Calculated properties

HSE06 ΔSCF on r²SCAN+rVV10 geometries predicts that an O atom (in C8H11O2Si; bonded to C and Si; one of 2 alike) of reacted SiPh(OMe)3 (split into C8H11O2Si (on O) and CH3O (on Si)) on dried a-SiO2 with strained, exposed Si atoms and 1.4 free OH groups per nm² (coverage 0.69 per nm²) (remark: its lab check passed, but had no case like this; one small patch, and a learned potential made the glass; the surface is metastable, as it has a lower form; other products may be lower) has an O 1s BE (vs. E_vac of the adsorbate-free surface, one-point calibration to experiment) of 536.96 eV and an O 1s relative binding energy (substrate line set to zero) of -1.20 eV.